Calculated properties

## antiparallel bilayer of Bi2Se3 in AbCaB CbAcB stacking, sites lettered from the bottom, anions in capitals
r2SCAN+rVV10 results
remark: not checked against measurements
electrostatic potential step Δφ across the slab (vacuum above minus below): 12.2 mV
V_top − V_bottom (mean electrostatic potential at each layer's atoms): 9.1 mV
areal density of electrons transferred from the bottom to the top layer: -0.37 ×10¹² cm⁻²

## amorphous 1:3:6 indium-gallium-zinc oxide, O atom (bonded to 1 In, 1 Ga and 2 Zn; 3.39 Å from the defect) at interstitial H (charge -1; as H on metal; nearest metals Zn at 1.6 Å, Zn at 1.7 Å, Zn at 2.9 Å, Zn at 3.1 Å and Zn at 3.2 Å)
r²SCAN results
remark: not checked against measurements; a learned potential made the glass; usually not the lowest form at this charge; includes a lasting rearrangement of the glass; without the cell's charged background, about 0.2 eV higher per unit of positive charge; with the core hole its sign may differ
initial-state oxygen 1s core-electron binding energy minus its mean value in the film without defects: 0.61 eV
O 1s binding energy shift without final-state effects, relative to the same atom in the absence of the defect: -0.08 eV

## amorphous 1:2:1 indium-gallium-zinc oxide, O atom (bonded to 1 In, 1 Ga and 1 Zn; 3.09 Å from the defect) at an O vacancy holding one H (charge -1; as H on metal; the missing O was bonded to 2 In, 1 Ga and 1 Zn; nearest metals Zn at 1.9 Å, In at 2.3 Å, In at 2.3 Å, Ga at 2.5 Å and In at 3.4 Å)
r²SCAN results
remark: such values missed their lab check; a learned potential made the glass; it may ionize in a larger cell; metals trap two of the electrons, and in HSE06 such forms are almost never as stable as charge +1
oxygen-17 quadrupolar coupling C_Q: 2.75 MHz
asymmetry parameter η of the electric field gradient tensor: 0.22

## hexagonal lanthanum oxide (P3̄m1), defect pair of an O self-interstitial and Ge incorporated on the La sublattice, charge -1, on the O site with 4 La at 2.37 to 2.45 Å, atom: O with 4 La at 2.30 to 2.63 Å and 3 O at 2.84 to 2.87 Å, part of the defect
PBEsol ΔSCF on r2SCAN geometries results
remark: such values missed their lab check
O 1s core-level binding energy shift relative to the average over O sites in the perfect crystal: -0.13 eV

## reaction HCOOH* → HCO* + OH* on Ru(0001) precovered with 1.9 chd per nm², 1.59 nm² cell, chd: 1,3-cyclohexadiene
harmonic transition-state theory on rev-vdW-DF2 results
remark: this method missed its lab check on clean surfaces' barriers; an adsorbed state may be short-lived
log10(k_rev/s⁻¹) at 300 °C, per site at unit coverages: 4.8

## 4H-silicon carbide, defect pair of S incorporated on the C sublattice and Mg incorporated on the Si sublattice, 4H polytype, charge 0, on the Si site with 4 C at 1.88 to 1.89 Å and the C site with 4 Si at 1.89 Å
r²SCAN results
Bader charge of one Si atom 4.4 Å from the defect center: 2.73 e

## layered hexagonal (held flat) Al0.75Sc0.25N with Ca on 4.17% of the cation sites and Hf on 4.17% of the cation sites, stress-free, one quasi-random Al32Sc12Hf2Ca2N48 cell
r2SCAN+rVV10 results
effective coordination number of Al: 4.5
average bond distance of Al to its bonded neighbors: 1.974 angstrom
effective coordination number of Hf: 4.8
average bond distance of Hf to its bonded neighbors: 2.083 angstrom
effective coordination number of Sc: 4.8
average bond distance of Sc to its bonded neighbors: 2.115 angstrom

## bare (0001) β-Si₃N₄, C atom (bonded to H, 2 C and Zr) of intact adsorbed ZrCp(NMe2)3, coverage 0.67 per nm²
r2SCAN ΔSCF on r2SCAN+rVV10 geometries results
remark: its lab check passed, but had no case like this; the surface is metastable, as it has a lower form; partly dissociated, with a bond stretched by over 18%
binding energy E_b of the carbon 1s level with respect to the vacuum level of the surface without adsorbates (calibrated to one measured line): 289.18 eV

## clean (111) surface of copper, Ru atom (bonded to 8 C, and to Cu of the surface) of intact adsorbed RuCpEt(CO)2, coverage 1.14 per nm²
RPBE ΔSCF on r2SCAN+rVV10 geometries results
remark: not checked against measurements; less sure for a transition metal in a compound
core-level Ru 3d5/2 binding-energy shift (relative to Ru bonded to 8 C in gaseous RuCpEt(CO)2, after adding the adsorbate-free surface's work function): -1.78 eV

## K interstitial near the SiO₂/Si₃N₄ interface, 2.6 Å into the amorphous SiO2 from interface 2, bonded to 7 O at charge +1, Fermi level at the VBM of amorphous Si3N4, against bcc K
HSE06 results
remark: one site in one model; a hybrid's energy for a metal is a doubtful reference; not checked against measurements
formation energy for a defect charge of +1: -3.64 eV

## titanium interstitial in amorphous AlN, mean over cells' lowest sites
HSE06 on r2SCAN geometries results
remark: not checked against measurements; a learned potential made the glass; an electronic state is unsure
(2+/+) double donor level above the valence band: 1.68 eV
(+/0) donor level above the valence band: 2.74 eV

## silicon nitride wet-etch step in which water, aided by H₃PO₄, cleaves the Si–N bond of SiF₂-NH in the ring cluster model SiF₂NH(SiH₂NH)₂ in aqueous solution, 3 further explicit waters, etchant at 1 mol/L, associative path
ωB97M-V/C-PCM//B3LYP-D4 results
remark: this method missed its lab check
Gibbs free energy of the reactant complex relative to the separated reactants at 25 °C: 39.1 kJ mol⁻¹
G(first intermediate, adduct) − G(separated reactants) at 25 °C: 31.6 kJ mol⁻¹
TS2 free energy referenced to the free reactants (H-transfer step, T = 25 °C): 39.2 kJ mol⁻¹
ΔG(IM2) relative to isolated reactants (adduct, T = 25 °C): 12.2 kJ mol⁻¹
ΔG(isolated reactants → TS3) at 25 °C with the Si-O bond forming in TS3: 41.7 kJ mol⁻¹
relative Gibbs energy of intermediate 3 (adduct, 25 °C, separated reactants = 0): 11.9 kJ mol⁻¹

## surface reaction SiCl₂CH₂CHCH₂_ads → SiClCH₂CHCH₂_ads + Cl_ads on CoSi₂(110), Co/Si termination
rev-vdW-DF2 results
remark: not checked against measurements; the surface itself rearranges
energy of reaction with all species adsorbed separately: 0.09 eV

## B3-type AlN with cation-site occupancies of 16.7% Ga and 16.7% Y, stress-free, one quasi-random Al32Ga8Y8N48 cell
r2SCAN+rVV10 results
cell volume normalized per cation site: 23.20 Å^3

## silicon, defect pair of a C interstitial and Bi at a substitutional site, net spin 0 μB at charge +1 and 1 μB at charge 0, in a metastable form at charge 0
HSE06 results
remark: such values missed their lab check
relaxation energy in charge state +1, from the equilibrium geometry of charge state 0: 0.15 eV
Huang–Rhys factor in charge state +1, starting from the geometry of charge state 0: 6.9
effective phonon frequency ħΩ for charge state +1 in the +1/0 configuration coordinate diagram: 21 meV
relaxation energy in charge state 0, from the equilibrium geometry of charge state +1: 0.11 eV
Huang–Rhys factor in charge state 0, starting from the geometry of charge state +1: 5.0
effective phonon frequency ħΩ for charge state 0 in the +1/0 configuration coordinate diagram: 21 meV

## amorphous In-Ga-Zn oxide (In:Ga:Zn = 10:1:1), In atom (bonded to 6 O; 3.56 Å from the defect) at interstitial H (charge +1; as a hydroxyl; nearest metals Zn at 2.5 Å, In at 2.7 Å, In at 2.8 Å, In at 2.8 Å and In at 3.4 Å)
LAK on r2SCAN geometries results
remark: such values missed their lab check, which had only other elements; a learned potential made the glass
¹¹⁵In quadrupolar coupling constant C_Q: 240 MHz

## bare Ge(100), with buckled dimers (p(2×2)), reaction Zr(NMe2)4 → Zr(NMe2)3* + NMe2* (dissociative adsorption), 1.28 nm² cell
r2SCAN+rVV10 results
remark: not checked against measurements
E_ads before reaction (negative = bound): -3.12 eV
energy of reaction, from isolated reactants to product: -2.74 eV
E(product, best site found) − E(separated reactants): -2.90 eV

## W substituting for Hf next to a S vacancy in free-standing monolayer 1T-HfS₂
r2SCAN+rVV10 results
remark: depends on the cell's size; a lower bound, as the guest's own compounds aren't counted; not checked against measurements
formation energy at q = 0 under hafnium-rich conditions with body-centered cubic tungsten as the W source: 5.06 eV
formation energy at q = 0 under sulfur-rich conditions with body-centered cubic tungsten as the W source: 2.46 eV

## gaseous Ru(acac)(cod), name: (acetylacetonato)(1,5-cyclooctadiene)ruthenium
binary-encounter-Bethe (BEB) theory on G0W0 levels//ωB97X-D3(BJ) results
remark: not checked against measurements
ionization rate constant K_iz for Maxwellian electrons at T_e = 2 eV: 2.2e-15 m³/s
ionization rate constant K_iz for Maxwellian electrons at T_e = 3 eV: 1.4e-14 m³/s
ionization rate constant K_iz for Maxwellian electrons at T_e = 5 eV: 7.4e-14 m³/s
ionization rate constant K_iz for Maxwellian electrons at T_e = 10 eV: 3.4e-13 m³/s

## platinum interstitial in amorphous TiB₂, relaxed from the largest voids, mean over sites
r²SCAN results
remark: a learned potential made the glass
Bader charge of Pt at the transition state of the easiest hop: -0.89 e
Bader volume of Pt at the saddle point of the lowest-barrier hop: 19.4 Å^3
magnetic moment of Pt at the saddle point of the jump with the lowest migration barrier: 0 μ_B
shortest interatomic distance to Pt at the saddle point of the minimum-barrier jump: 2.09 angstrom

## O vacancy with added 2 F near the interface of SiO2 on Si(001) (model 3), 0.3 Å into the Si from interface 1
HISS results
remark: one site in one model; a metastable level in HSE06; the same calculation in HSE06 missed its lab check
thermodynamic charge-state transition energy (+2/+1) from the top of the silicon valence band: 0.32 eV

## interstitial H in amorphous InGaZnO4 of low density (5.53 g/cm³), 168-atom sample no. 7
HISS + transition-state theory with r2SCAN prefactors results
remark: a learned potential made the glass; the activation energy is too high, to judge by measurements
log10 of the diffusion prefactor in cm²/s (charge +1, 100 to 400 °C): -0.6

## indium phosphide, defect pair of a P-on-In antisite and a P-on-In antisite, charge -1, spin 1/2, about C1 symmetry, nucleus: In with 4 P at 2.55 to 2.57 Å, 3.74 Å from the atom with the most spin
PBEsol on HSE06 geometries results
remark: this charge is never the stable one
site spin magnetisation (Voronoi-cell integration): 0.026 electrons

## wurtzite AlN (P63mc), Ti on Al's site next to Y on Al's site, charge -1, spin 1, about Cs symmetry, nucleus: Al with 4 N at 1.81 to 1.92 Å, 3.32 Å from the atom with the most spin, mean of 2 alike
HSE06 results
site spin magnetisation (Voronoi-cell integration): 0.009 electrons
integrated s spin density inside the atomic PAW sphere: 0.002 electrons
p-projected spin magnetization within the atom's PAW sphere: 0.003 electrons
d contribution to the site's PAW-sphere spin magnetisation: 0.001 electrons

## O vacancy in the vicinity of the a-SiO₂/a-HfO₂ interface, 1.3 Å into the amorphous HfO2 from interface 2, total charge +1, reaction: H in the O vacancy → the vacancy + H on a nearby anion
r2SCAN + harmonic transition-state theory results
remark: one path at one site in one model; only H's modes are counted; no tunnelling; not checked against measurements
forward H/D kinetic isotope effect at 125 °C: 1.4
forward H/D kinetic isotope effect at 400 °C: 1.4
hydrogen-to-deuterium isotope effect on the backward reaction rate at 125 °C: 3.0
hydrogen-to-deuterium isotope effect on the backward reaction rate at 400 °C: 2.1

## an O vacancy near the interface of SiO2 on Ge(001), 0.7 Å into the amorphous SiO2 from interface 2, at a site bonded to 1 Ge + 1 Si
HSE06 results
remark: one site in one model; one charge is only metastable; this method missed its lab check
thermodynamic charge-state transition energy (+2/+1) from the top of the germanium valence band: -0.31 eV
thermodynamic transition level (+2/+1), energy below the conduction band minimum of Ge: 0.97 eV
E_t − E_v (+2/+1), a-SiO₂: 3.44 eV
separation between the amorphous SiO₂ conduction-band edge and the +2/+1 trap level, E_C − E_t: 4.03 eV
thermodynamic charge-state transition energy (+2/0) from the top of the germanium valence band: -0.98 eV
thermodynamic transition level (+2/0), energy below the conduction band minimum of Ge: 1.65 eV

## Ir self-adatom on Ir(111) in the presence of 0.25 ML C
RPBE results
remark: the same calculation in r2SCAN+rVV10 missed its lab check on metal adatoms; the added element's arrangement is assumed
atomic adsorption energy with respect to the isolated atom (negative means binding): -6.812 eV

## reaction of adsorbed NH₃ with adsorbed oxygen to form adsorbed NH₂ and adsorbed OH on Al/Cu-terminated θ-CuAl₂(101)
optB88-vdW//rev-vdW-DF2 results
remark: the same calculation in rev-vdW-DF2 missed its lab check; the surface itself rearranges
activation barrier from reactants adsorbed at infinite separation: 0.73 eV

## P42/nmc tetragonal ZrO₂ containing 6.25% zinc and 6.25% molybdenum on the metal sites, stress-free, one quasi-random Zr28Zn2Mo2O64 cell
LDA results
remark: not checked against measurements; the tetragonal cell is distorted, and is tetragonal only on average; the cell is held, and may deform if free
ε_∞ (mean): 5.67

## parallel bilayer WSi₂N₄, AbBcBbA BcCaCcB → AbBcBbA CaAbAaC sliding, under a vertical pressure of 2 GPa, sites lettered from the bottom, anions in capitals
HSE06-D3(BJ) on r2SCAN+rVV10 geometries results
remark: not checked against measurements
change in the electrostatic potential jump, upper minus lower vacuum: -376.3 mV
half the magnitude of the change in 2D out-of-plane polarization on switching: 1.666 pC/m

## interstitial Ge atom close to the interface of HfO₂/SiO₂ with Si₀.₇₅Ge₀.₂₅(001) pseudomorphically strained to Si, 0.9 Å into the Si0.75Ge0.25 from interface 4, the lower (001) face of Si0.75Ge0.25 against SiO2, bonded to 3 O at charge +2, bonded to 2 Si at charge -1
HISS results
remark: one site in one model; the same calculation in HSE06 missed its lab check
effective correlation energy U (negative for negative-U behavior), charge state 0: 1.90 eV

## surface reaction NH₃_ads → NH₂_ads + H_ads on Ti₅Si₃(0001), Si/Ti termination
harmonic transition-state theory on optB88-vdW//rev-vdW-DF2 results
remark: the same calculation in rev-vdW-DF2 missed its lab check on barriers; the program warned about an electronic state
200 °C forward rate constant, log10(k/s⁻¹): 6.6
300 °C forward rate constant, log10(k/s⁻¹): 7.6
400 °C forward rate constant, log10(k/s⁻¹): 8.4
log10(k_rev/s⁻¹) at 300 °C, per site at unit coverages: -7.5
log10 of the reactive sticking coefficient at 300 °C: 0.0